When an extra oxygen atom in an interstitial position near the Al₂O₃/SiC(0001) boundary (4H polytype) (0.4 Å into the amorphous Al2O3 from interface 2, the C face, (000-1), of 4H-SiC against Al2O3, bonded to 1 C + 2 Si at charge +2, bonded to 1 Al + 1 C at charge -2) is calculated with HSE06 hybrid DFT (remark: one site in one model; this method missed its lab check), the Fermi contact term of the C1̄3 hyperfine interaction on the highest-spin-density atom, charge state +1 is 3.5 MHz.
When interstitial C near the interface of amorphous Al2O3 on amorphous InGaZn4O7 (1.3 Å into the amorphous Al2O3 from interface 2, bonded to 2 O + 1 Zn at charge +2, bonded to 1 Al + 1 In + 2 O at charge 0) is calculated with HSE06 hybrid DFT (remark: one site in one model; this method missed its lab check), the Fermi contact term of the C1̄3 hyperfine interaction on the highest-spin-density atom, charge state +1 is 61.3 MHz.
When an extra hydrogen atom in an interstitial position near the SiO₂/SiC(11̄00) boundary (4H polytype) (host a-SiO₂, depth from interface 1: 1.7 Å, bonded neighbors: 1 O at q = +1, 1 O at q = -1) is calculated with HSE06 hybrid DFT (remark: one site in one model; its rebonding leaves an atom further out short of a bond; involves a charge that breaks a bond of the interface's own; the H stays a proton, with its electrons on the stack's own atoms; this method missed its lab check), the Fermi contact term of the C1̄3 hyperfine interaction on the highest-spin-density atom, charge state 0 is 105.0 MHz.